DFT results

CrRu2Si [R-3m] by DFT (LDA) -> net magnetization 0.00 μB per atom
tetragonal Ni2Co2GeSi [P4mm, No. 99], at the lattice parameters of Pd2Ni2GeSi by DFT-r2SCAN -> net magnetization 0.32 μB per atom
LaNdRh4Pt6 [Immm] by PBEsol+SOC -> net magnetization 0.24 μB per atom
cubic Ru2VSi [Fm-3m, No. 225], P = 2.5 GPa by DFT (LDA) (remark: not the ground state) -> net magnetization 0.16 μB per atom
cubic CoIrMnGe [F-43m, No. 216], P = 12 GPa by HISS -> net magnetization 1.29 μB per atom
orthorhombic AlNi5 [Cmmm, No. 65], -4.5% strain along [001], no Poisson relaxation by DFT-r2SCAN -> net magnetization 0.33 μB per atom
orthorhombic PdNO2F6 [Cmmm, No. 65], P = 1.5 GPa by r²SCAN+D3(BJ) -> net magnetization 0.10 μB per atom
tetragonal diiron boride [I4/mcm, No. 140], P = 8 GPa by SOGGA -> net magnetization 1.00 μB per atom; vs experiment: Fe2B (CuAl2 type, I4/mcm) at ambient pressure: saturation moment per atom = 1.27 μB
monoclinic PtNiCo4Fe6 [C2/m, No. 12] by DFT-r2SCAN (remark: doubtful: it relaxed to a cell whose proportions differ from the given one's by over 8%) -> net magnetization 2.23 μB per atom
tetragonal CuPd2Nb [P4/mmm, No. 123] by WC (remark: doubtful: a missing or small moment may come from starting with too little spin, or none) -> net magnetization 0.00 μB per atom
cubic PbCoFeMo [F-43m, No. 216] by r²SCAN-L -> net magnetization 0.75 μB per atom
tetragonal InCu2Rh3 [P4/mmm, No. 123] by DFT-PBEsol -> net magnetization 0.20 μB per atom